We ran DFT-r2SCAN on the (310) surface plane of half-Heusler YNiBi (F-43m, no. 216) (treated as non-magnetic) and found that its surface formation energy is 1.28 J m-2.
When the (104) surface plane of Ti5Cu3 (P4/mmm, no. 123) is calculated with DFT-r2SCAN, the surface formation energy is 1.99 J m-2.
When the (010) surface plane of Cu2SnSe2S (Cc, no. 9) is calculated with DFT-r2SCAN, the surface formation energy is 0.39 J m-2.
When the (012) surface plane of Ag16Cu8NiO4(PO4)7 (P1, no. 1) is calculated with DFT-r2SCAN, the surface formation energy is 0.49 J m-2.
When the (111) surface of CdZn15Si8O40 (P1) is calculated with DFT-r2SCAN (remark: may be polar), the surface formation energy is 1.03 J m-2.
When the (21-30) surface of LuGaO3 (P63/mmc) is calculated with DFT-r2SCAN, the surface formation energy is 1.27 J m-2.
When the (-211) surface of La7HoAg8O16 (P-1) is calculated with DFT-r2SCAN, the surface formation energy is 0.58 J m-2.
We ran DFT-r2SCAN on the (101) surface plane of Cu2ZnSnTe2Se2 (P1, no. 1) and found that its surface formation energy is 0.38 J m-2.
When the (110) surface of Ir4Si5 (P21/m) is calculated with r2SCAN+rVV10, the surface formation energy is 1.93 J m-2.
When the (112) surface plane of Sc2RhGa8 (P4/mmm, no. 123) is calculated with DFT-r2SCAN, the surface formation energy is 1.13 J m-2.
When the (116) surface plane of Sr2Pd2Pt2P3 (I-4m2, no. 119) is calculated with DFT-r2SCAN, the surface formation energy is 1.03 J m-2.
When the (103) surface plane of Nb2Mo (I4/mmm, no. 139) is calculated with DFT-r2SCAN, the surface formation energy is 2.54 J m-2.
When the (110) surface plane of SrSn3Se4 (Pm, no. 6) is calculated with r2SCAN+rVV10, the surface formation energy is 0.46 J m-2.
We ran DFT-r2SCAN on the (001) surface of Li2(BF4)F (I41/amd) (remark: may be polar) and found that its surface formation energy is 2.36 J m-2.
When the (023) surface of Ti4CuN2 (Cmcm) is calculated with DFT-r2SCAN, the surface formation energy is 2.22 J m-2.
We ran DFT-r2SCAN on the (0001) surface plane of Ti3NbC2 (R-3m, no. 166) and found that its surface formation energy is 1.98 J m-2.